First-principles data

Crystal & Case & Functional & Interatomic distance R(Ir-O) for the bond cleaved during the reaction [Å] & Ir-O Mayer bond order (bond broken by the reaction) & Interatomic distance R(B-Cl) for the bond cleaved during the reaction [Å] & B-Cl Mayer bond order (bond broken by the reaction) & Ir-Cl internuclear distance for the bond formed in going from reactants to products [Å] & Mayer bond order of the Ir–Cl bond formed in the reaction \\
\hline
product complex of the gas-phase ligand exchange Ir(acac)(cod) + BCl3 → Ir(cod)Cl + BCl2OC(CH3)(CHC(CH3)(O)) & singlet; acac: acetylacetonate, cod: 1,5-cyclooctadiene & ωB97X-D3(BJ) & 3.18 & 0.00 & 3.69 & 0.00 & 2.35 & 0.69 \\